DFT results

PBEsol+SOC run on (001)-oriented B1 cadmium oxide surface, 11.8 Å thick (remark: doubtful) finished: work function = 4.99 eV
DFT (r2SCAN) run on (11-20)-oriented Co₂RhMo surface (space group P3m1), 6.6 Å thick finished: surface energy = 2.38 J/m2
DFT-PBEsol run on MgZnS2 (space group P-4m2), neutral Zn vacancy, under +1.5% of biaxial strain in the (001) plane, 32-atom cell (remark: doubtful: the moment doesn't fit the electron count, so bands are partly filled on this k-mesh) finished: net spin moment of the cell = 1.888 μB, largest spin moment on one atom = 0.176 μB
DFT (r2SCAN) run on AlAgBaH₆ (space group F-43m), neutral missing Al atom, periodic cell with 36 atoms finished: density of states within about 0.4 eV of the Fermi level = 0.138 states/eV per atom
DFT-PBEsol run on Sn₂Cu₂Pr (space group P4/nmm) finished: net moment = 0.44 μB/atom
DFT-PBEsol run on MgSiPAs (space group I2₁2₁2₁) finished: mean electron mass = 0.34 m_e
DFT (r2SCAN) run on (101)-oriented RhLaBa₂ surface (space group P4/nmm), 8.0 Å thick finished: work function = 2.37 eV
OFR2 run on Zr₂TiN (space group C2/m) finished: density of states within about 0.4 eV of the Fermi level = 0.735 states/eV per atom